Calculated properties

Fm-3m Au(110) on R-3m B(11-20), fit 3 by r2SCAN+rVV10 with HSE06 band edges (remark: this method failed a lab check: a barrier's change between two metals on one substrate) → n-type Schottky barrier 2.08 eV, p-type Schottky barrier -0.0275 eV
tetragonal BaTiO₃ (100)/Ba₂TiO₄ (001) junction by r2SCAN+rVV10 → minimum interfacial distance 1.87 Å
Gd3Si5 on Ge(111) by r2SCAN with HSE06 band edges (remark: 4f levels left out) → n-type Schottky barrier 0.117 eV, p-type Schottky barrier 0.535 eV
Fm-3m Cu(111) on Fm-3m SrS(100) by r2SCAN+rVV10 (remark: this method failed a lab check: work of separation) → interfacial work of separation 0.928 J/m^2
Mo₂C (101)/tetragonal ZrO₂ (101) junction by r2SCAN+rVV10 (remark: this method failed a lab check: work of separation) → interfacial work of separation 1.90 J/m^2
Pt (111)/TiAl₃ (112) junction by r2SCAN+rVV10 → interfacial work of separation 5.42 J/m^2, minimum interfacial distance 2.53 Å, contact potential difference (CPD) 1.59 eV
cubic tantalum(III) nitride(100) surface by r2SCAN → γ_surf 1.2 J/m^2
Na₃Sb (101̄1)/c-BN (110) junction by r2SCAN+rVV10 → interfacial work of separation 0.506 J/m^2, minimum interfacial distance 2.47 Å, interface dipole -1.70 eV
perovskite CaSnO₃ (001)/BeTe (110) junction by r2SCAN+rVV10 → interfacial work of separation 1.75 J/m^2, minimum interfacial distance 1.48 Å, interface dipole -0.504 eV
tetragonal Ca₄Pd₃Pt [P4/mmm], partner: GaN(10-10), face: (0 0 1) by r2SCAN+rVV10 → work of adhesion Wad on GaN(101̄0) (r2SCAN+rVV10) 2.16 J/m^2, wetting ratio Wad/2γ with GaN(101̄0) (r²SCAN+rVV10) 0.74
Fm-3m Cu(110) on Pmc21 AlGaN2(100) [wurtzite (11-20)], fit 3 by r2SCAN+rVV10 (remark: this method failed a lab check: work of separation) → interfacial work of separation 1.90 J/m^2
P4/nmm AgLaOS(001) on I-42d AgGaS2(101) by r2SCAN+rVV10 → interfacial work of separation 1.19 J/m^2, minimum interfacial distance 2.35 Å, interface dipole -1.01 eV
trigonal Sc₅Hf₆B₁₀C₆ [P3̄m1] by r2SCAN+rVV10 → incompressibility 214 GPa
Fm-3m Al(100) on Fm-3m NaI(100) by r2SCAN+rVV10 (remark: this method failed a lab check: work of separation) → interfacial work of separation 0.256 J/m^2
a-Al₂O₃/HfZr interface by r2SCAN with HSE06 band edges (remark: a learned potential made the glass; doubtful) → p-type Schottky barrier 4.67 eV
FePt (001)/Zn₂SnO₄ (001) [spinel (100)] junction by r2SCAN+rVV10 (remark: this method failed a lab check: work of separation) → interfacial work of separation 2.15 J/m^2